Simulation summary

4H-SiC, complex of interstitial hydrogen and a gallium-for-silicon substitution, at the k site of Si, total magnetic moment 1 μ_B for q = -1 and 0 μ_B for q = -2
functional: HISS
remark: one charge is never the lowest (negative U); the pair isn't bound at some charges; such values missed their lab check
E_rel (q = -1, from the q = -2 geometry): 0.78 eV
Huang–Rhys factor S for relaxation in charge state -1 from the geometry of charge state -2: 11
ħω_eff, charge state q = -1, along the -1/-2 configuration coordinate: 66 meV
E_rel (q = -2, from the q = -1 geometry): 0.92 eV
Huang–Rhys factor S for relaxation in charge state -2 from the geometry of charge state -1: 12
ħω_eff, charge state q = -2, along the -1/-2 configuration coordinate: 76 meV

β-Ga₂O₃, complex of interstitial hydrogen and a sulfur-for-oxygen substitution, O site, CN = 3 (Ga), d_avg = 1.91 Å, M = 0 μB (q = +3), 1 μB (q = +2)
functional: HISS
remark: a lower electronic state was found; one charge is never the lowest (negative U); the pair isn't bound at some charges; from an extrapolated curve; such values missed their lab check
E_rel (q = +2, from the q = +3 geometry): 2.88 eV